First-principles data

Task: estimate the PET-OMat-S (machine-learned potential) result for Y2Fe4Si3Ge in Amm2.
Answer: shear modulus (VRH average) 72.65 GPa, Young's modulus E in the Hill approximation 184.3 GPa, largest normal-mode wavenumber at the simulation cell's Brillouin-zone center 415.2 cm^-1, enthalpy of mixing ΔH_mix from the I4/mmm end members YFe2Ge2 and YFe2Si2 1.711 meV atom⁻¹, VRH Poisson's ratio 0.268 and longitudinal sound speed in the polycrystalline material 6.129 km s⁻¹

Q: What does hybrid DFT (HSE06) give for the Ta-W compound TaW6 in R-3m?
A: The calculated energy band gap is 0.0 eV.

Q: What does DFT (PBEsol) give for the thallium silver iridium chloride Tl2AgIrCl6 in P-3m1?
A: The atomic volume is 27 Å³/atom.

Q: What does hybrid DFT (HSE06) give for the sodium oxide Na2O in P42/mnm?
A: The lattice constant a is 5.197 Å, the unit cell dimension c is 3.635 Å, the density is 2.097 g/cm³, the nearest-neighbor distance averaged over all atoms is 2.278 Å and the average nearest-neighbor distance around Na (CN = 3) is 2.287 Å.
Experiment gives Na2O (Fm-3m) a density of 2.395 g/cm³.

Task: estimate the BEEF-vdW result for the Sc-Co-In compound Sc3CoIn2 in P4/mmm.
Answer: elastic stiffness coefficient c13 64.24 GPa, elastic stiffness coefficient c33 95.14 GPa, elastic stiffness coefficient c44 57.84 GPa, maximum spin magnetic moment on a single atom 1.078 μ_B, VRH Poisson's ratio 0.270 and longitudinal sound speed in the polycrystalline material 4.696 km s⁻¹

Q: What does PET-OMat-S (machine-learned potential) give for the magnesium tin selenide MgSn4Se5 in R-3m (+1% biaxial strain in the (0001) plane)?
A: The E_strain is 0.945 meV atom⁻¹ and the average in-plane stress (tensile positive) is 0.570 GPa.

Task: estimate the DFT (PBEsol) result for the sodium silver gold telluride Na2AgAuTe2 in P-6m2.
Answer: mean density of states in a window of roughly ±0.2 eV centred on EF 0.028 states/eV per atom, shear modulus (VRH average) 12.51 GPa, Young's modulus E in the Hill approximation 33.38 GPa, elastic stiffness coefficient c11 98.18 GPa, elastic stiffness coefficient c12 66.43 GPa and elastic stiffness coefficient c13 13.61 GPa

Q: What does DFT (PBEsol) give for MnInAl2 in I4/mmm (remark: without LO-TO splitting)?
A: The top zone-centre optical mode is 321 cm^-1.